DFT results

amorphous InGaZnO4, O atom (bonded to 2 In, 1 Ga and 1 Zn; 2.99 Å from the defect) at an O vacancy (charge 0; the missing O was bonded to 3 In and 1 Zn; nearest metals Zn at 1.6 Å, In at 2.0 Å, In at 2.3 Å, In at 2.5 Å and Zn at 3.0 Å)
functional: HSE06 on r2SCAN geometries
remark: such values missed their lab check; a learned potential made the glass
¹⁷O quadrupolar coupling constant C_Q: 2.06 MHz